silanol-terminated SiO2 (α-cristobalite, (101) face) with 4.9 single ≡Si–OH sites per nm², Cl atom (in BCl2; bonded to B; one of 2 alike) of the adsorbed product of the step O-H* + BCl3 → O-BCl2* + HCl, at a coverage of 0.61/nm² / PBEsol ΔSCF on r2SCAN+rVV10 geometries (remark: not checked against measurements; the product may have lower forms) / Cl 2p3/2 core-level shift (CLS) from the line of Cl bound to B in gas-phase BCl3 -0.99 eV